Calculated properties

| crystal | space group | case | method | remark | result | measured |
|---|---|---|---|---|---|---|
| ZrO4Se | Pnma, No. 62 | - | r2SCAN | - | bulk elastic modulus 63 GPa | - |
| Hf6RbCsO13 | Cm, No. 8 | - | r2SCAN | - | elastic shear modulus 51 GPa; Young modulus 133 GPa | - |
| In3CsSb2Te2 | I-4m2, No. 119 | temperature: 300 | Boltzmann equation in r2SCAN+rVV10 | - | isotropically averaged lattice contribution to the thermal conductivity at 300 K (vdW-corrected r2SCAN) 1.65 W/mK; worst-direction phonon thermal conductivity kph at 300 K (Boltzmann transport, r2SCAN) 0.76 W/mK; anisotropy factor κ_lat(max)/κ_lat(min) at T = 300 K from the BTE with the r2SCAN meta-GGA 2.76; ⟨Γ/ω⟩ (phonon BTE, r2SCAN, 300 K) 1.60 %; coherence fraction κC/(κP + κC) at 300 K from r2SCAN BTE calculations 5.00 % | - |
| Ca2SrO3 | P-3m1, No. 164 | - | r2SCAN | - | atomic volume 14.9 Å^3/atom | - |
| LiAlGe2Si5As2 | C2/m | - | r2SCAN | - | atomic volume 21.4 Å^3/atom | - |
| Mg3Zr12N16 | R-3m | - | r2SCAN | - | D_calc 5.98 g/cm^3; decomposition energy (negative if stable) 230 meV atom⁻¹; cohesive energy (E_coh) 6.42 eV atom⁻¹; DOS at the Fermi level 0.26 per eV per atom | - |
| ZrRaO3 | Pm-3m, No. 221 | - | r2SCAN | - | high-frequency dielectric constant ε∞ 4.56; frequency of the lowest-lying optic mode at the zone centre 120 cm⁻¹; maximum zone-center phonon frequency with LO-TO splitting 648 cm⁻¹; mean infrared-active phonon frequency 159 cm⁻¹ | - |
| VWO4 | P21/c | - | r2SCAN+U | - | bulk elastic modulus 228 GPa | - |
| InZn3AsSe3 | Pmm2, No. 25 | temperature: 300 | r2SCAN | - | max. principal κL (300 K, BTE, r2SCAN) 11.23 W/mK; average lattice thermal conductivity κL at 300 K without isotope scattering (Boltzmann transport equation, r2SCAN) 10.92 W/mK; four-phonon contribution to the total scattering rate of heat-carrying phonons at 300 K (BTE, r2SCAN) 13.7 %; phonon MFP at 50% of cumulative κL at 300 K from the Boltzmann transport equation with r2SCAN 137.9 nm; r2SCAN phonon thermal conductivity in the a direction at 300 K from Boltzmann transport theory 11.00 W/mK; component of the lattice thermal conductivity tensor along b at 300 K (DFT-r2SCAN, BTE) 11.23 W/mK | - |
| SnMn2O6 | P-31m, No. 162 | - | r2SCAN+U | - | bulk elastic modulus 226 GPa | - |
| Cu2CaO2 | Pnma, No. 62 | - | r2SCAN+U | - | D_calc 4.83 g/cm^3; decomposition energy (negative if stable) 20 meV atom⁻¹ | - |
| Zn2Pd5 | I4/mmm, No. 139 | spin-orbit: if heavy | r2SCAN | - | minimum over directions of the phonon-limited resistivity ρ at 300 K (r2SCAN, with SOC correction if any) 3.41 μΩ cm; resistivity along the most resistive direction divided by that along the least resistive (r²SCAN, any spin-orbit correction included) 1.43; ρph(77 K) from Ziman's formula (r2SCAN, with any SOC correction) 0.67 μΩ cm; r2SCAN phonon-limited temperature coefficient of resistivity α at 300 K with any correction for spin-orbit coupling 0.354 % per K; τ_Drude (300 K, r2SCAN, SOC-corrected where applicable) 34.9 fs; plasma energy ħω_p calculated with r2SCAN, including any SOC shift 6.08 eV | - |
| Re2Pb2O9(130) surface | I-4, No. 82 | - | r2SCAN | perhaps lowered by a distortion | γ_surf 0.27 J m-2 | - |
| Na5C4S2 | P-3m1, No. 164 | - | r2SCAN | - | atomic volume 18.9 Å^3/atom | - |
| Ni3CuO4 | Cmmm, No. 65 | - | r2SCAN+U | - | enthalpy of formation -1.09 eV atom⁻¹ | - |
| La3Ga5O12 | Ia-3d | - | r2SCAN | - | net spin moment 0.00 μB per atom | - |
| SnSe2 | P-3m1 | - | HSE06 | - | enthalpy of formation -0.39 eV atom⁻¹ | formation enthalpy -124.7 kJ/mol (298 K) |
| Ti3HfO8 | P-1, No. 2 | - | Boltzmann equation in r2SCAN | - | coherence fraction κC/(κP + κC) at 300 K from r2SCAN BTE calculations 22.66 %; anisotropy factor κ_lat(max)/κ_lat(min) at T = 300 K from the BTE with the r2SCAN meta-GGA 1.21; worst-direction phonon thermal conductivity kph at 300 K (Boltzmann transport, r2SCAN) 3.46 W/mK; ⟨Γ/ω⟩ (phonon BTE, r2SCAN, 300 K) 3.06 %; mean κ_lat at T = 300 K obtained by solving the phonon Boltzmann equation with r2SCAN force constants 3.92 W/mK; average lattice thermal conductivity at 300 K for a grain size of 20 nm (r2SCAN) 2.6 W/mK | - |
| V5Sr6C5F12 | P-4m2, No. 115 | - | r2SCAN | - | D_calc 4.52 g/cm^3; decomposition energy (negative if stable) 94 meV atom⁻¹; cohesive energy (E_coh) 5.80 eV atom⁻¹; DOS at the Fermi level 0.18 per eV per atom | - |
| V3Nb3O8 | P2/m, No. 10 | - | r2SCAN+U | - | maximum local magnetic moment 2.22 μB; saturation magnetization 0.00 T; energy of the lowest non-ferromagnetic order relative to the ferromagnetic state -85 meV per magnetic atom | - |
| Bi2Mn2O7 | Fd-3m | (110) surface | r2SCAN+U | - | γ_surf 0.80 J m-2 | - |
| Rh3Sn2Bi | P-62m | - | phonons alone in PBEsol, at 300 K, with spin-orbit coupling | - | phonon contribution to the electrical resistivity at 300 K, including spin-orbit effects 18.61 μΩ cm; electron MFP at 300 K, SOC included 11.7 nm | - |
| V2Al4O11 | P321, No. 150 | - | HSE06 | - | theoretical Eg (direct) 4.63 eV | - |
| Tc2Y | Pbcm, No. 57 | - | r2SCAN | - | D_calc 8.56 g/cm^3; decomposition energy (negative if stable) -140 meV atom⁻¹; cohesive energy (E_coh) 5.72 eV atom⁻¹; DOS at the Fermi level 0.87 per eV per atom | - |